{"formula": "the gas-phase reaction TiF4(OMe2) → TiF4 + Me2O", "xc": "CCSD(T)//PBE0-D3(BJ)", "remark": "not checked against measurements", "DH_298 (bond dissociation enthalpy) [kJ/mol]": 71.0}
{"formula": "gas-phase reaction AuMe(NH3) → AuMe + NH3", "xc": "ωB97M-V//PBE0-D3(BJ)", "remark": "this method missed its lab check", "DH_298 (bond dissociation enthalpy) [kJ/mol]": 122.9, "ΔG (298 K, 1 bar) [kJ/mol]": 83, "ΔG (500 K, 1 bar) [kJ/mol]": 54, "ΔG (700 K, 1 bar) [kJ/mol]": 27}
{"formula": "the gas-phase reaction SnMe3(NHMe) → SnMe3 + NHMe", "xc": "PBE0-D3(BJ)", "remark": "not checked against measurements", "DH_298 (bond dissociation enthalpy) [kJ/mol]": 275.9, "ΔS of reaction at T = 298 K and p = 1 bar [J/(mol K)]": 163}
{"formula": "gas-phase reaction SrI2 → SrI + I", "xc": "ωB97M-V//PBE0-D3(BJ)", "remark": "not checked against measurements", "DH_298 (bond dissociation enthalpy) [kJ/mol]": 347.8, "ΔG (298 K, 1 bar) [kJ/mol]": 314, "ΔG (500 K, 1 bar) [kJ/mol]": 289, "ΔG (700 K, 1 bar) [kJ/mol]": 263}
{"formula": "the gas-phase reaction SiMe3(NHMe) → SiMe3 + NHMe", "xc": "r2SCAN-D4//PBE0-D3(BJ)", "remark": "not checked against measurements", "DH_298 (bond dissociation enthalpy) [kJ/mol]": 389.5}
{"formula": "the gas-phase reaction P(NMe2)3 → P(NMe2)2 + NMe2", "xc": "CCSD(T)//PBE0-D3(BJ)", "remark": "not checked against measurements", "DH_298 (bond dissociation enthalpy) [kJ/mol]": 293.7}
{"formula": "gas-phase reaction ZrCl4(AsH3) → ZrCl4 + AsH3", "xc": "PBE0-D3(BJ)", "remark": "not checked against measurements", "DH_298 (bond dissociation enthalpy) [kJ/mol]": 32.5, "ΔS of reaction at T = 298 K and p = 1 bar [J/(mol K)]": 132}
{"formula": "gas-phase reaction ScCl3(NH2Me) → ScCl3 + MeNH2", "xc": "ωB97M-V//PBE0-D3(BJ)", "remark": "not checked against measurements", "DH_298 (bond dissociation enthalpy) [kJ/mol]": 166.2, "ΔG (298 K, 1 bar) [kJ/mol]": 122, "ΔG (500 K, 1 bar) [kJ/mol]": 90, "ΔG (700 K, 1 bar) [kJ/mol]": 58}